Computed values

1. Ti6InGaN2 [P4/mmm]: TPSS reflectivity at 589 nm 55.67 %, refractive index n (λ = 589 nm) 4.164, Im(ñ) at 589 nm 3.302, refractive index n (λ = 193 nm) 1.305, Im(ñ) at 193 nm 2.502
2. Cu3AgIn5 [I-4m2]: GGA-PBEsol reflectivity at 589 nm 73.20 %, refractive index n (λ = 589 nm) 1.995, Im(ñ) at 589 nm 4.562, refractive index n (λ = 193 nm) 0.607, Im(ñ) at 193 nm 1.709
3. Ba2BiTaO6 [R-3], at 2 GPa: G0W0+BSE reflectivity at 589 nm 17.81 %, refractive index n (λ = 589 nm) 2.460
4. TaV2Ge2 [P4/mbm], -1% strain applied along the [100] axis: GGA-PBEsol reflectivity at 589 nm 53.56 %, refractive index n (λ = 589 nm) 3.248, Im(ñ) at 589 nm 3.151, refractive index n (λ = 193 nm) 2.147, Im(ñ) at 193 nm 2.759
5. TaVSi6C8 [Pm], -3% strain applied along the [100] axis: r2SCAN meta-GGA reflectivity at 589 nm 28.72 %, refractive index n (λ = 589 nm) 3.250, Im(ñ) at 589 nm 0.421, refractive index n (λ = 193 nm) 2.856, Im(ñ) at 193 nm 1.323
6. FeAg3F7 [Cmmm], sheared by +3.6% between the [100] and [001] axes: GGA-PBEsol reflectivity at 589 nm 1.752 %, refractive index n (λ = 589 nm) 1.197, Im(ñ) at 589 nm 0.216, refractive index n (λ = 193 nm) 1.613, Im(ñ) at 193 nm 0.478
7. MgLa2CrO6 [R-3], -1.6% biaxial strain in the (0001) plane: r2SCAN meta-GGA reflectivity at 589 nm 15.50 %, refractive index n (λ = 589 nm) 2.276, Im(ñ) at 589 nm 0.206, refractive index n (λ = 193 nm) 2.409, Im(ñ) at 193 nm 1.262
8. Al3BNP3 [Cm], biaxially strained by +2% in the (010) plane, cell otherwise fixed: GGA-PBEsol reflectivity at 589 nm 32.94 %, refractive index n (λ = 589 nm) 3.662, Im(ñ) at 589 nm 0.330, refractive index n (λ = 193 nm) 1.646, Im(ñ) at 193 nm 2.658
9. Rb2HgF6 [Fm-3m]: MS0 reflectivity at 589 nm 23.32 %, refractive index n (λ = 589 nm) 2.358, Im(ñ) at 589 nm 1.012, refractive index n (λ = 193 nm) 1.523, Im(ñ) at 193 nm 0.005
10. MgSiO3 post-perovskite, at 3 GPa: GGA-PBEsol reflectivity at 589 nm 9.067 %, refractive index n (λ = 589 nm) 1.862, Im(ñ) at 589 nm 0.000, refractive index n (λ = 193 nm) 2.090, Im(ñ) at 193 nm 0.150 [lab value: MgSiO3 (clinoenstatite, P21/c) at ambient pressure: refractive index = 1.66 (at 589 nm)]
11. Mg4CuGa [I422], at 8 GPa: DFT-LDA reflectivity at 589 nm 79.71 %, refractive index n (λ = 589 nm) 1.753, Im(ñ) at 589 nm 5.195, refractive index n (λ = 193 nm) 0.388, Im(ñ) at 193 nm 1.738
12. gamma′-Co4N, at 4 GPa: vdW-DF2 reflectivity at 589 nm 56.81 %, refractive index n (λ = 589 nm) 2.547, Im(ñ) at 589 nm 3.318, refractive index n (λ = 193 nm) 0.945, Im(ñ) at 193 nm 1.816
13. ZrHf2Al4 [I4/mmm]: GGA-PBEsol reflectivity at 589 nm 48.45 %, refractive index n (λ = 589 nm) 3.343, Im(ñ) at 589 nm 2.660, refractive index n (λ = 193 nm) 1.416, Im(ñ) at 193 nm 2.599
14. PbNiBiF [P4/nmm]: r2SCAN meta-GGA reflectivity at 589 nm 47.31 %, refractive index n (λ = 589 nm) 3.104, Im(ñ) at 589 nm 2.593, refractive index n (λ = 193 nm) 1.006, Im(ñ) at 193 nm 1.801
15. BaYCrNiO5 [P4mm]: r2SCAN meta-GGA reflectivity at 589 nm 19.44 %, refractive index n (λ = 589 nm) 2.371, Im(ñ) at 589 nm 0.640, refractive index n (λ = 193 nm) 1.959, Im(ñ) at 193 nm 0.901
16. CuGa2Te4 [P-42m]: DFT-LDA reflectivity at 589 nm 31.79 %, refractive index n (λ = 589 nm) 3.304, Im(ñ) at 589 nm 0.922, refractive index n (λ = 193 nm) 1.468, Im(ñ) at 193 nm 2.173
17. BaSr3O8 [Pmm2], sheared by +1.12% between the [001] and [100] axes: DD-r2SCANH reflectivity at 589 nm 4.960 %, refractive index n (λ = 589 nm) 1.573, Im(ñ) at 589 nm 0.000, refractive index n (λ = 193 nm) 1.753, Im(ñ) at 193 nm 0.005
18. Zr2MoSi2 [P4/mbm]: BEEF-vdW reflectivity at 589 nm 54.52 %, refractive index n (λ = 589 nm) 3.716, Im(ñ) at 589 nm 3.231, refractive index n (λ = 193 nm) 2.242, Im(ñ) at 193 nm 2.552
19. Zr3Pd3Al2Ga [Amm2], Amm2-ordered, unlike-pair fraction 50%: GGA-PBEsol reflectivity at 589 nm 58.30 %, refractive index n (λ = 589 nm) 3.575, Im(ñ) at 589 nm 3.655, refractive index n (λ = 193 nm) 1.382, Im(ñ) at 193 nm 2.076
20. YAgO3 [R-3c], keeping the YCuO3 lattice: GGA-PBEsol reflectivity at 589 nm 54.88 %, refractive index n (λ = 589 nm) 0.682, Im(ñ) at 589 nm 1.794, refractive index n (λ = 193 nm) 2.421, Im(ñ) at 193 nm 0.829
21. LiRuS3 [R-3]: r2SCAN meta-GGA reflectivity at 589 nm 37.75 %, refractive index n (λ = 589 nm) 1.599, Im(ñ) at 589 nm 1.876, refractive index n (λ = 193 nm) 1.412, Im(ñ) at 193 nm 0.933
22. Zr2S3 [C2/m]: r2SCAN meta-GGA reflectivity at 589 nm 32.26 %, refractive index n (λ = 589 nm) 1.406, Im(ñ) at 589 nm 1.585, refractive index n (λ = 193 nm) 2.281, Im(ñ) at 193 nm 1.705
23. Ga8Bi4As3Sb [P3m1]: r2SCAN meta-GGA reflectivity at 589 nm 43.22 %, refractive index n (λ = 589 nm) 4.497, Im(ñ) at 589 nm 1.208, refractive index n (λ = 193 nm) 1.012, Im(ñ) at 193 nm 2.324
24. Fr2KGaCl6 [Fm-3m]: r2SCAN meta-GGA reflectivity at 589 nm 7.596 %, refractive index n (λ = 589 nm) 1.761, Im(ñ) at 589 nm 0.000, refractive index n (λ = 193 nm) 2.217, Im(ñ) at 193 nm 0.020
25. inverse perovskite Sr3GeO [Pnma], at 6 GPa: GGA-PBEsol reflectivity at 589 nm 42.42 %, refractive index n (λ = 589 nm) 3.666, refractive index n (λ = 193 nm) 1.192, Im(ñ) at 193 nm 1.227
26. SrPd3Au2 [P6/mmm]: DFT-LDA reflectivity at 589 nm 58.23 %, refractive index n (λ = 589 nm) 2.541, Im(ñ) at 589 nm 3.434, refractive index n (λ = 193 nm) 1.145, Im(ñ) at 193 nm 1.398
27. Ti6AlInN2 [P4/mmm]: r2SCAN meta-GGA reflectivity at 589 nm 52.77 %, refractive index n (λ = 589 nm) 4.321, Im(ñ) at 589 nm 2.878, refractive index n (λ = 193 nm) 1.500, Im(ñ) at 193 nm 2.465
28. Mg2Zr2AgPdIn2 [P-4m2]: r2SCAN meta-GGA reflectivity at 589 nm 45.88 %, refractive index n (λ = 589 nm) 2.735, Im(ñ) at 589 nm 2.503, refractive index n (λ = 193 nm) 1.365, Im(ñ) at 193 nm 2.527
29. Ir8Ni [I4/mmm]: r2SCAN meta-GGA reflectivity at 589 nm 75.56 %, refractive index n (λ = 589 nm) 2.993, refractive index n (λ = 193 nm) 0.896
30. Pb2Hf2ZrO8 [C2/m], at 20 GPa: HSE06+BSE reflectivity at 589 nm 17.18 %, refractive index n (λ = 589 nm) 2.416
31. Hg2ZnSeTe2 [P3m1], at 4 GPa: GGA-PBEsol reflectivity at 589 nm 36.33 %, refractive index n (λ = 589 nm) 3.513, refractive index n (λ = 193 nm) 1.488, Im(ñ) at 193 nm 2.190
32. AlBPSb [Pm], -3% (001) biaxial strain: r2SCAN meta-GGA reflectivity at 589 nm 32.93 %, refractive index n (λ = 589 nm) 3.630, Im(ñ) at 589 nm 0.462, refractive index n (λ = 193 nm) 1.562, Im(ñ) at 193 nm 2.858